cobalt copper fluoride CoCuF₆ (C2/m, no. 12), point defect Cd_Cu, site fraction 1/4 by HISS (remark: doubtful: the run may have ended in a false, metastable or unconverged electronic or spin state) => computed widest gap near the Fermi level 1.641 eV, computed gap between filled and empty levels 0.079 eV, net spin moment of the cell 17 μB
gadolinium iron carbide GdFeC₂ (Amm2, no. 38) by MACE-MPA-0 (machine-learned potential) => volume 12.5 Å³ per atom
magnesium lead tin selenide Mg₂PbSnSe₄ (Pmm2, no. 25), neutral point defect V_Se (site 1 of 4), 32-atom supercell by PBE0-1/3 => computed widest gap near the Fermi level 1.630 eV, computed gap between filled and empty levels 1.630 eV
rubidium manganese bromide Rb₃Mn₂Br₇ (I4/mmm, no. 139) by PBEsol+SOC (remark: not the ground state) => largest spin moment on one atom 4.420 μB, largest orbital moment on one atom, in size 0.009 μB
intermetallic Ru₆NiAl₇ (R3̄, no. 148), point defect Zn_Al (next to 1 Ni and 7 Ru), site fraction 1/14 by DFT-PBEsol => density of states within about 0.4 eV of the Fermi level 0.722 states/eV per atom
pyrite-type magnesium peroxide, point defect Ir_Mg, site fraction 1/8 by BEEF-vdW => net spin moment of the cell 0.999 μB, largest spin moment on one atom 0.084 μB
NaK₂BP₂ (C2/m, no. 12), neutral point defect V_Na, 36-atom supercell by DFT (LDA) => computed widest gap near the Fermi level 1.710 eV, computed gap between filled and empty levels 0.000 eV
ZrCs₂Br₅I (I4mm, no. 107), point defect Ba_Cs, site fraction 1/8 by DFT-HSE06 (remark: doubtful: it includes the strain energy of another functional's geometry) => substitution energy -0.36 eV
CdHgZnS3 (P21), (100) surface, 6.0 Å film by DFT-r2SCAN => surface energy 0.38 J/m²
rubidium potassium silver antimonide Rb₂KAg₃Sb₂ (R3̄m, no. 166), point defect Sr_K, site fraction 1/4 by rSCAN (remark: doubtful: it includes the strain energy of another functional's geometry) => substitution energy 0.59 eV
scandium germanide Sc₅Ge₃ (Fmmm, no. 69), point defect Mo_Sc (14-fold site), site fraction 1/20 by DFT-PBEsol => density of states within about 0.4 eV of the Fermi level 0.999 states/eV per atom
intermetallic BaCaMgAu₂ (I4̄m2, no. 119), neutral point defect V_Ba, 25-atom supercell by DFT-r2SCAN => density of states within about 0.4 eV of the Fermi level 0.574 states/eV per atom